Ag$_{3}$Hg$_{2}$In$_{3}$Se$_{8}$ (space group #81)
functional: DFT-PBEsol
heat of formation: -0.33 eV atom⁻¹

BaSrCoVO$_{6}$ (space group #216)
functional: DFT-r2SCAN
heat of formation: -2.48 eV atom⁻¹